Calculated properties

RPBE predicts that rhodium [Fm-3m] (under uniaxial compression along [110], all other stress components relaxed) (remark: past the first instability in r2SCAN) has a true stress in compression at 12% strain of 77.0 GPa, a true stress in compression at 14% strain of 91.7 GPa, a true stress in compression at 16% strain of 103.2 GPa, a true stress in compression at 17% strain of 112.2 GPa, a true stress in compression at 17.5% strain of 113.3 GPa and a true stress in compression at 18% strain of 112.4 GPa.
RPBE predicts that ruthenium [Fm-3m] (under uniaxial compression along [100], all other stress components relaxed) (remark: past the first instability in r2SCAN) has a true stress in compression at 10% strain of 36.5 GPa, a true stress in compression at 12% strain of 41.8 GPa, a true stress in compression at 14% strain of 44.2 GPa, a true stress in compression at 14.5% strain of 44.4 GPa, a true stress in compression at 15% strain of 44.3 GPa and a true stress in compression at 15.5% strain of 43.6 GPa.
DFT-r2SCAN predicts that WC [P-6m2] (WC-type structure, in compression along [10-10], other stresses relaxed) has a true stress in compression at 0.8% strain of 5.20 GPa, a true stress in compression at 2% strain of 13.3 GPa, a true stress in compression at 4% strain of 27.6 GPa, a true stress in compression at 6% strain of 43.1 GPa, a true stress in compression at 8% strain of 59.6 GPa and a true stress in compression at 10% strain of 75.9 GPa.
RPBE gives GaSb [F-43m] (in compression along [111], other stresses relaxed) a true stress in compression at 12% strain of 9.38 GPa and a true stress in compression at 14% strain of 10.5 GPa.
DFT-PBEsol gives germanium telluride [R3m] (polar rhombohedral structure, in compression along [0001], other stresses relaxed) a true stress in compression at 0.8% strain of 0.39 GPa, a true stress in compression at 2% strain of 0.99 GPa, a true stress in compression at 4% strain of 2.05 GPa and a true stress in compression at 6% strain of 2.97 GPa.
DFT-PBEsol predicts that indium arsenide [F-43m] (under uniaxial compression along [110], all other stress components relaxed) (remark: past the first instability in r2SCAN) has a true stress in compression at 14% strain of 11.9 GPa, a true stress in compression at 16% strain of 13.0 GPa, a true stress in compression at 16.6% strain of 13.2 GPa and a true stress in compression at 18% strain of 12.7 GPa.
RPBE gives scandium trialuminide [Pm-3m] (Cu3Au-type (L1_2) structure, compressive loading along [110], other stress components fully relaxed) (remark: past the first instability in r2SCAN) a true stress in compression at 30% strain of 188.7 GPa.
RPBE gives aluminum arsenide [F-43m] (under uniaxial compression along [110], all other stress components relaxed) (remark: past the first instability in r2SCAN) a true stress in compression at 20% strain of 20.3 GPa.